crystal  space group  theory  result
rhombohedral Au4 Ba1 Mg1 Zn2  R-3m  r²SCAN  CIE 1976 lightness 85; a* (CIELAB colour) 10; yellowness (b*) 2; chroma C* 10
Zr5Al3P  P63/mcm  r²SCAN  V/N 19.9 A^3/atom